With r2SCAN, we obtain for Gd3NSe3 (Pnma) an electric field gradient V_zz at N of -1.09 ×10²¹ V/m², an EFG asymmetry parameter η at the N site of 0.27, a magnitude of the N quadrupole coupling constant of 0.539 MHz and a max. NQR freq. (N) of 0.441 MHz.
Calculations on AgTe2Se3 (Immm) with r2SCAN+rVV10 yield an electric field gradient V_zz at Ag of 1.89 ×10²¹ V/m², an EFG asymmetry parameter η at the Ag site of 0.55, an electric field gradient V_zz at Te of 24.9 ×10²¹ V/m² and an EFG asymmetry parameter η at the Te site of 0.27.
With r2SCAN+rVV10 shifted to the HSE06 gap, we obtain for C11H8N2 (Cc) a b-axis refractive index at 589 nm of 1.74, a refractive index at 589 nm at 4° to the c axis of 2.04 and a n (λ = 589 nm, E nearly ⊥ bc) of 2.30.
Calculations on Y8NiAg2 (C2/m) with r2SCAN yield a total magnetic moment per atom of 0.00 μB/atom.
Measurements on LiTaO3 (R3c) find a band gap of 4.7 eV. With HSE06, we obtain for ilmenite-type LiTaO3 (R-3) a theoretical band gap E_g of 6.10 eV.
With r2SCAN, we obtain for fcc Rb an imaginary part of the interband dielectric function at 0.5 eV of 0.03, an imaginary part of the interband dielectric function at 0.75 eV of 0.13, an imaginary part of the interband dielectric function at 1 eV of 0.23, an imaginary part of the interband dielectric function at 1.25 eV of 0.22, an imaginary part of the interband dielectric function at 1.5 eV of 0.19 and an imaginary part of the interband dielectric function at 2 eV of 0.21.
Calculations on Mg14NiCoO16 (Pmmm) with r2SCAN yield an avg. spin mag. moment per Ni (own + induced) of 1.87 Bohr magnetons and an avg. spin mag. moment per Co (own + induced) of 2.89 Bohr magnetons.
With r2SCAN, we obtain for AgIn4 (I4/m) a Re(ε) at 633 nm of -39 and an absorptive part ε_2 of the complex permittivity for 633 nm light of 18.
Calculations on YScAu4Zn2 (R-3m) with r2SCAN yield a number of electrons in occupied 3d states per Zn atom of 10 and an E_F-referenced center of mass of the occupied Zn 3d partial DOS of -7.56 eV.
With r2SCAN, we obtain for Li3Mg2ReO6 (C2/m) a modulus of the Re atomic spin moment with SO coupling of 0.89 Bohr magnetons.
Calculations on Rb3AcPu2Te6 (C2/m) with r2SCAN+rVV10 shifted to the HSE06 gap yield a theoretical absorption onset energy minus bandgap of 0.46 eV, an optical absorption edge at 10 μm⁻¹ (direct transitions only) of 3.19 eV, an α at 589 nm (direct transitions only) of 0.033 per μm and a maximum theoretical PV efficiency for a 0.5-micrometer-thick absorber (direct absorption only) of 13.6 %.
With r2SCAN+rVV10, we obtain for KCePuS4 (Imma) a theoretical band gap E_g of 0.00 eV.
Calculations on CaSi(PO4)2 (P-3) with r2SCAN shifted to the HSE06 gap yield a n_o(589 nm) of 1.67 and a refractive index at 589 nm for light polarized along c of 1.68.
With r2SCAN, we obtain for Sr3Pd7Al2 (R-3m) a partial DOS of Sr 4d states at E_F per eV and Sr atom of 0.31, a partial DOS of Pd 4d states at E_F per eV and Pd atom of 0.17 and a partial DOS of Al 3p states at E_F per eV and Al atom of 0.49.
With r2SCAN shifted to the HSE06 gap, we obtain for Tl2UO4 (I4/mmm) a n_o(589 nm) of 2.24 and a refractive index at 589 nm for light polarized along c of 2.32.
With r2SCAN+U, we obtain for NaCeCl4 (P-1) a DOS effective mass m_d* of the conduction band of 19 m_e, an effective density of states in the conduction band at 300 K of 2.2e+21 cm^-3, an energy offset of the next same-spin conduction band of 0.03 eV, an energy offset to the CBM of the other spin channel of 0.86 eV, a m_dh* of 23 m_e and an effective valence band density of states (300 K) of 2.7e+21 cm^-3.